Calculated properties

formula; symmetry; theory; ΔH_f [eV per atom]; experiment
wurtzite CdS; P63mc; BEEF-vdW; -0.67; formation enthalpy -161.9 kJ/mol (single crystal, 298 K)
CaCl2-type CaBr2; Pnnm; BLYP; -2.17; formation enthalpy -682.8 kJ/mol